Calculated properties

compound	space group	system	theory	result	lab value
CaZnP	C2/m	(100) surface, 9.6 Å film	N12	surface energy γ 1.00 J/m²	-
Y₄Cu₄O₄SeS₃	I4mm, tetragonal	-	HSE06 hybrid DFT	calculated bandgap energy 2.60 eV	-
Bi₂Ge₂O₇	C2/m, monoclinic	(110) face, 17.0-Å-thick slab	r²SCAN+D3(BJ)	surface energy γ 0.59 J/m²	-
Ag₂TeI₄	I4/m, tetragonal	(100) face, 12.0-Å-thick slab	HSEsol	VBM depth below vacuum 6.76 eV	-
HfTa₂NbC₄	R3m, rhombohedral	(112̄0) face, 7.9-Å-thick slab	PET-OMAD-S (machine-learned potential)	surface energy γ 3.54 J/m²	-
PdCuZn2	Fm-3m	neutral Pd-on-Zn antisite, 32-atom cell	DFT-LDA	electronic density of states near the Fermi level (within about 0.4 eV) 0.336 states/eV per atom	-
cassiterite (SnO₂)	-	-	PBEsol+U	calculated maximum gap around the Fermi energy 0.323 eV; calculated energy gap between occupied and unoccupied states 0.323 eV	band gap 3.6 eV (bulk)
HfPdSi₂	Pmc2₁, orthorhombic	(010) face, 20.9-Å-thick slab	r²SCAN+rVV10+SOC	E_vac − EF 3.52 eV	-
tialite (Al₂TiO₅)	-	-	GW (G0W0 from r²SCAN)	calculated maximum gap around the Fermi energy 5.660 eV; calculated energy gap between occupied and unoccupied states 5.660 eV	-
HfZrTi2Fe4Ir4Ga4	I-42m	-	HSE06 hybrid DFT	excess enthalpy over a mechanical mixture of P4̄m2 HfTiFe₂Ir₂Ga₂ and P4̄m2 ZrTiFe₂Ir₂Ga₂ 0.189 meV per atom	-
Hf3TiBi2P2	P3m1	-	DFT (PBEsol)	cell volume per atom 20.1 Å³/atom	-
RuCu5	C2/m	-	r2SCAN meta-GGA	cell volume per atom 11.9 Å³/atom	-